| compound | system | functional | remark | result |
|---|---|---|---|---|
| thermal atomic layer deposition of Mo3Si on the silicon-terminated (110) surface of Mo3Si from Mo(N(CH3)2)4 followed by SiH4 | doses: 10 Pa for 2 s then 100 Pa for 10 s, with 5 s purges | a mean-field microkinetic model on optB88-vdW//rev-vdW-DF2 (worse than guessing on published processes) | this model missed its lab check; growth from the precursor alone may be false; the model has no sink for the precursor's carbon, so any that stays limits growth; saturation is unsure, as dense layers rebuild the surface; unlimited, CVD-like growth from an endless supply of gas, off the film's composition, with solid C favoured; the precursor alone deposits more if its residues can form a compound; not yet steady | net number of Mo atoms deposited per unit area per cycle at 200 °C 0.34 atoms/nm²; net number of Si atoms deposited per unit area per cycle at 200 °C 0.69 atoms/nm² |
| thermal ALD MoSi2 from Mo(C6H6)2 + SiH4 + H2 (in that order) on Mo/Si-terminated tetragonal MoSi2(110) | doses: 10 Pa for 2 s then 100 Pa for 10 s then 100 Pa for 10 s, with 5 s purges | a mean-field microkinetic model on optB88-vdW//rev-vdW-DF2 (worse than guessing on published processes) | this model missed its lab check; the model has no sink for the precursor's carbon, so any that stays limits growth; no growth of MoSi2; that may be false, as this functional puts deposition too far uphill; the lack of growth may be false, as a ligand can't leave in the model | net number of Mo atoms deposited per unit area per cycle at 100 °C 0.00 atoms/nm²; net number of Si atoms deposited per unit area per cycle at 100 °C 0.00 atoms/nm² |
| Mo5Si3 thermal ALD with alternating MoCl4 and Si2H6 pulses, MoCl4 first, on Si-terminated Mo5Si3(110) | doses: 10 Pa for 2 s then 100 Pa for 10 s, with 5 s purges | a mean-field microkinetic model on optB88-vdW//rev-vdW-DF2 (worse than guessing on published processes) | this model missed its lab check; some by-products' volatility is assumed; self-limited growth, off the film's composition; the amount may depend on the film's assumed reach; the outcome rests on a by-product's vapour pressure, which is very unsure | net number of Mo atoms deposited per unit area per cycle at 400 °C 9.8 atoms/nm²; net number of Si atoms deposited per unit area per cycle at 400 °C 20 atoms/nm² |